First-principles data

The reaction Mo(MeCp)(CO)2(NO) → Mo(MeCp)(CO)(NO)* + CO (Mo(MeCp)(CO)2(NO) = dicarbonyl(methylcyclopentadienyl)(nitrosyl)molybdenum) on SiOCH model surface of methylated a-SiO2 (2.8 Si-CH3/nm², 1.4 OH/nm²) (surface cell area 1.45 nm², p = 10 Pa) was studied in transition-state theory on rev-vdW-DF2//r2SCAN+rVV10 (remark: this method missed its lab check on sticking probabilities; from a constrained structure, not a true saddle; one patch of a glass that a learned potential made; the slab may have a lower form; with estimated vibrations), where its log10 of the rate constant of the reaction from the adsorbed state in s⁻¹ (250 °C) equals -3.7. The reaction [C4H7O]* + Hf(MeCp)2Me(OMe) → Me* + [C4H7O]Hf(MeCp)2(OMe)* (Hf(MeCp)2Me(OMe) = methoxo(methyl)bis(methylcyclopentadienyl)hafnium) at a full inhibitor layer of butanal (bound by butanal → C4H7O* + ½ H2; 4.0 per nm²) on bare W(110) (1.48 nm² cell, gas at 10 Pa) was studied in transition-state theory on optB88-vdW//r2SCAN+rVV10 (remark: not checked against measurements; from a constrained structure, not a true saddle; with estimated vibrations), where its log10 of the rate constant of the reaction from the adsorbed state in s⁻¹ (250 °C) equals -14.7. The reaction [C2F3O2]* + HfCl4 → Cl* + [C2F3O2]HfCl3* at a full inhibitor layer of CF3COOH (bound by CF3COOH → C2O2F3* + ½ H2; 6.3 per nm²), less one molecule per cell, on clean (0001) surface of ruthenium (surface cell area 1.57 nm², p = 10 Pa) was studied in transition-state theory on optB88-vdW//r2SCAN+rVV10 (remark: not checked against measurements; from a constrained structure, not a true saddle; the top may be a constrained point on the way into the layer; with estimated vibrations), where its log10 of the rate constant of the reaction from the adsorbed state in s⁻¹ (250 °C) equals 1.3. Within transition-state theory on rev-vdW-DF2//r2SCAN+rVV10, the reaction [C3H4F3S]* + MoCl5 → Cl* + [C3H4F3S]MoCl4 at a full inhibitor layer of CF3C2H4SH (bound by CF3C2H4SH + NH2* → C3H4SF3* + NH3; 3.4 per nm²), less one molecule per cell, on amorphous Si3N4 with 4.3 NH2 and 4.3 NH per nm² (1.16 nm² cell, gas at 10 Pa) (remark: not checked against measurements; its edge-sharing tetrahedra may be unusually reactive; one patch of a glass that a learned potential made; the reference layer relaxed to a lower form; the slab has a lower form; with estimated vibrations) is found to have a log10 of the rate constant of the reaction from the adsorbed state in s⁻¹ (400 °C) of 4.9. The reaction Ru(chd)(CO)3 → C9H7O3Ru* + H* (by C-H scission, with the H going to the surface's N; Ru(chd)(CO)3 = tricarbonyl(1,3-cyclohexadiene)ruthenium) on TiN(100) (clean surface) (surface cell area 1.16 nm², p = 10 Pa) was studied in transition-state theory on rev-vdW-DF2//r2SCAN+rVV10 (remark: this method missed its lab check on sticking probabilities; with estimated vibrations), where its log10 of the rate constant of the reaction from the adsorbed state in s⁻¹ (250 °C) equals 2.2. Within transition-state theory on rev-vdW-DF2//r2SCAN+rVV10, the reaction [C4H4N]* + Hf(NMe2)4 → NMe2* + [C4H4N]Hf(NMe2)3 (Hf(NMe2)4 = tetrakis(dimethylamido)hafnium) at a full inhibitor layer of pyrrole (bound by pyrrole + OH* → C4H4N* + H2O; 3.3 per nm²) on amorphous HfO2 with 6.7×10¹⁴ OH/cm² (surface cell area 1.19 nm², p = 10 Pa) (remark: not checked against measurements; from a constrained structure, not a true saddle; one patch of a glass that a learned potential made; the constraint may raise the top; with estimated vibrations) is found to have a log10 of the rate constant of the reaction from the adsorbed state in s⁻¹ (250 °C) of -7.5. The reaction O-H* + MoCp2H2 → O-MoH(C5H5)2* + H2 (MoCp2H2 = bis(cyclopentadienyl)dihydridomolybdenum) on amorphous Al2O3 with 7.2 OH per nm² (1.11 nm² cell, gas at 10 Pa) was studied in transition-state theory on HSE06-D3(BJ)//r2SCAN+rVV10 (remark: r2SCAN+rVV10 missed its lab check on sticking probabilities; one patch of a glass that a learned potential made; the slab has a lower form; with estimated vibrations), where its log10 of the rate constant of the reaction from the adsorbed state in s⁻¹ (250 °C) equals -12.7.